According to rVV10, BiN2F5 (No. 71) (using the SbN2F5 cell parameters) (remark: without LO-TO splitting) has a top zone-centre optical mode of 2322 cm-1.
According to GFN1-xTB (tight binding), Al2GaBP4 (No. 160) (under biaxial strain of -1.2% in the (0001) plane) has a volume per atom of 19 A^3/atom.
According to r2SCAN+D3(BJ), ordered PtSe1.5Te0.5 (No. 156) (-1% [1-100] uniaxial strain) has a volume per atom of 22 A^3/atom.
At the GGA-PBEsol level, Ga3Ir4Ge (No. 123) shows a density ρ of 15.66 g/cm3, a mean nearest-neighbour (NN) spacing of 2.623 Å, a lattice constant a of 2.908 Å, a unit-cell edge length c of 13.18 Å and a mean distance d_avg of the 8 nearest atoms from the Ge site of 2.629 Å.
At the PET-OMat-S (machine-learned potential) level, MgCd3ZnTe5 (R3m) shows a bulk modulus B0 of 35 GPa.
At the GGA-PBEsol level, Sc2SbSe (P4/mmm) (remark: without LO-TO splitting) shows a top zone-centre optical mode of 267 cm-1.
According to LDA, CuSbSn (No. 216) has a formation energy from the elements of 0.1 eV per atom.
According to PBEsol+D3, Sr2LiNS (No. 123) (remark: doubtful: the gap is so narrow that the bands may be crossed or inverted) has a calculated smallest direct gap of 0.348 eV.